First-principles data

PBEsol on r²SCAN+rVV10 geometries run on unsupported 6-cation-layer HfO2 (-111) slab cleaved from the monoclinic P21/c phase, calcium doping in the second cation plane, 1 Ca in place of Hf plus 1 O vacancy per 44 Å², bare surfaces (remark: the same calculation in r2SCAN+rVV10 missed its lab check) finished: segregation energy from the film's middle (negative if favorable) = -0.355 eV per Ca